1. Al5Zn2Ti [C2/m, no. 12], -2% biaxial strain in the (010) plane: HSEsol density of states within about 0.2 eV of the Fermi level 0.246 states/eV per atom, energy relative to the unstrained cell 7.802 meV/atom, mean in-plane stress, positive in tension -4.190 GPa
2. Bi2MnO6 [P-31m, no. 162]: r2SCAN+SOC density of states within about 0.2 eV of the Fermi level 0.329 states/eV per atom, largest spin moment on one atom 2.945 μB, largest orbital moment on one atom, in size 0.019 μB
3. Ba2AgAu4Sb3 [P-4m2]: r²SCAN lattice constant a 4.849 Å, lattice constant c 11.06 Å, density 9.809 g/cm³, mean distance to the nearest neighbour 2.932 Å, shortest distance from Ag to its first shell of neighbours 2.790 Å, longest distance from Ag to its first shell of neighbours 2.790 Å
4. HfZrSe2Te2 [P2/m, no. 10], +3% uniaxial strain along [100], other dimensions held: rev-vdW-DF2 energy relative to the unstrained cell 2.522 meV/atom, uniaxial stress, positive in tension 0.870 GPa
5. Hf2Ni4ZnGa [P312]: PET-OMat-S (machine-learned potential) energy of formation -0.52 eV per atom
6. GaPd2Ba [R-3m, no. 166], -1% biaxial strain in the (0001) plane: MACE-MPA-0 (machine-learned potential) energy relative to the unstrained cell 1.872 meV/atom, mean in-plane stress, positive in tension -1.239 GPa
7. ReCaF6 [R-3m, no. 166]: SevenNet-0 (machine-learned potential) energy of formation -2.60 eV per atom
8. PrSCl [P4/nmm], +2.4% shear strain between [110] and [001]: GGA-PBEsol mean distance to the nearest neighbour 2.806 Å, shortest distance from Cl to its first shell of neighbours 2.877 Å, longest distance from Cl to its first shell of neighbours 2.950 Å